Simulation summary

Crystal  Symmetry  System  Theory  Result
fluorite-type platinum dialuminide  -  (1 1 1) face  BEEF-vdW, on RPBE's structures  ΔE_ads of H* (DFT, BEEF-vdW) 0.00 eV; CO adsorption energy (BEEF-vdW) -0.43 eV; BEEF-vdW adsorption energy of H relative to that of CO 0.42 eV
ZrRu4Ga3  R-3m  (11-20) surface  BEEF-vdW, on RPBE's structures  ΔE_ads of H* (DFT, BEEF-vdW) -0.52 eV; CO adsorption energy (BEEF-vdW) -1.98 eV; BEEF-vdW adsorption energy of H relative to that of CO 1.45 eV
Ti₂BiN  Pmmn  (0 0 1) face, slab: large  BEEF-vdW, on RPBE's structures  ΔE_ads of H* (DFT, BEEF-vdW) 0.57 eV
NiCo3Ge6Te6  R-3  (10-11) surface, slab: large  BEEF-vdW, on RPBE's structures  ΔE_ads of H* (DFT, BEEF-vdW) -0.15 eV
CuZr₈N₈S₅  P2/m  (0 0 1) face, slab: large  BEEF-vdW, on RPBE's structures  ΔE_ads of H* (DFT, BEEF-vdW) -0.20 eV; OH adsorption energy (BEEF-vdW) 0.75 eV; BEEF-vdW adsorption energy of H relative to that of OH -0.95 eV
ScAu₂In  Cmcm  (1 1 2) face, slab: large  BEEF-vdW, on RPBE's structures  ΔE_ads of H* (DFT, BEEF-vdW) 0.01 eV; ΔE_ads of S* (DFT, BEEF-vdW) -1.56 eV; difference in adsorption energies ΔE_ads(H) − ΔE_ads(S) at the BEEF-vdW level 1.58 eV
Ir3PtSn4  P63/mmc  (10-10) surface, slab: large  BEEF-vdW, on RPBE's structures  ΔE_ads of H* (DFT, BEEF-vdW) -0.59 eV; ΔE_ads of S* (DFT, BEEF-vdW) -1.05 eV; difference in adsorption energies ΔE_ads(H) − ΔE_ads(S) at the BEEF-vdW level 0.46 eV
BaNb₇O₉  P4/mmm  (0 0 1) face  BEEF-vdW, on RPBE's structures  ΔE_ads of H* (DFT, BEEF-vdW) 0.37 eV; OH adsorption energy (BEEF-vdW) -0.75 eV; BEEF-vdW adsorption energy of H relative to that of OH 1.12 eV
OsO2  Pa-3  (100) surface, slab: large  BEEF-vdW, on RPBE's structures  ΔE_ads of H* (DFT, BEEF-vdW) -0.34 eV; ΔE_ads of S* (DFT, BEEF-vdW) 0.00 eV; difference in adsorption energies ΔE_ads(H) − ΔE_ads(S) at the BEEF-vdW level -0.34 eV
BaPtAs  P213  (210) surface, slab: large  BEEF-vdW, on RPBE's structures  ΔE_ads of H* (DFT, BEEF-vdW) 0.08 eV; CO adsorption energy (BEEF-vdW) -0.81 eV; BEEF-vdW adsorption energy of H relative to that of CO 0.89 eV
NiCo₃Sn₆Te₆  R3̄  (022̄1) face  BEEF-vdW, on RPBE's structures  ΔE_ads of H* (DFT, BEEF-vdW) -0.25 eV; ΔE_ads of O* (DFT, BEEF-vdW) 0.74 eV; difference in adsorption energies ΔE_ads(H) − ΔE_ads(O) at the BEEF-vdW level -1.00 eV
Ti₄C₃N  I4/mmm  (1 0 0) face, slab: large  BEEF-vdW, on RPBE's structures  ΔE_ads of H* (DFT, BEEF-vdW) -0.13 eV
Y₃InAs₃  P4/nmm  (0 0 1) face, slab: large  BEEF-vdW, on RPBE's structures  ΔE_ads of H* (DFT, BEEF-vdW) 0.21 eV; CO adsorption energy (BEEF-vdW) -0.52 eV; BEEF-vdW adsorption energy of H relative to that of CO 0.73 eV
Rh₆Sn₅B₂  P6̄2m  (101̄0) face, slab: large  BEEF-vdW, on RPBE's structures  ΔE_ads of H* (DFT, BEEF-vdW) -0.18 eV; CH₃ adsorption energy (BEEF-vdW) 0.77 eV; BEEF-vdW adsorption energy of H relative to that of CH₃ -0.96 eV
Ti₈ON₃  C2/m  (1 1 1̄) face  BEEF-vdW, on RPBE's structures  ΔE_ads of H* (DFT, BEEF-vdW) -1.34 eV